DFT results

SCAN run on InS3Sc, substitutional lanthanum impurity at the scandium site in a sheet, substituted fraction x = 1/4 (remark: doubtful) finished: E_vac − E_VBM = 6.72 eV
PET-OMat-S (machine-learned potential) run on Co7Ge (space group Pmm2), neutral cobalt vacancy (site 1 of 5), germanium-rich, 32 atoms/cell finished: E_f = 1.85 eV
rev-vdW-DF2 run on Au2Sb (space group P63/mmc), (11-20) surface, 4.2 Å film finished: vacuum work function = 4.89 eV
r²SCAN run on Ti2InN (space group P63/mmc), Gd substituting for In, 1 in 8 (remark: doubtful: the cells may be in different spin or electronic states, so their differences needn't come from the stated change) finished: DOS near EF (about ±0.4 eV) = 0.544 states/eV per atom
HSE run on Ni7Pt3(110) (space group Pmm2), 4.2 Å thin film (remark: doubtful: the cells may be in different spin or electronic states, so their differences needn't come from the stated change) finished: DOS near EF (about ±0.2 eV) = 0.237 states/eV per atom, spin polarization ratio near the Fermi energy = -16.79 %, maximum site-projected spin moment = 1.452 μB
PET-OMat-S (machine-learned potential) run on S4Te2VZr2, substitutional chlorine impurity at the tellurium site (next to 2 V and 1 Zr) in a sheet, substituted fraction x = 1/6 finished: substitution energy = -1.76 eV
r²SCAN run on BaO6RhTe(11-20) (space group P312), 10.5 Å thin film finished: maximum site-projected spin moment = 0.000 μB
r²SCAN run on CRhTi2 (space group R-3m), substitutional nitrogen impurity at the carbon site, substituted fraction x = 1/7 finished: substitution energy = -2.03 eV
GGA-PBEsol run on Al3N6Sc2Y (space group P2/m) (remark: doubtful: the cell and its end members may not have kept one structure) finished: energy relative to the composition-weighted average of YSc5N6 and YAl5N6 in their P2/m forms = 156.0 meV per atom
r²SCAN run on AuCu5Pt2 (space group I4/mmm), neutral copper vacancy (next to 2 Au, 6 Cu and 4 Pt), supercell of 32 atoms finished: DOS near EF (about ±0.4 eV) = 0.422 states/eV per atom
GGA-PBEsol run on CuHfPdPt(100) (space group I-4m2), 4.0 Å thin film finished: DOS near EF (about ±0.2 eV) = 0.802 states/eV per atom
GGA-PBEsol run on Hf2TaMoSi2 (space group Pmc21), neutral Ta vacancy, 24-atom cell finished: DOS near EF (about ±0.4 eV) = 0.440 states/eV per atom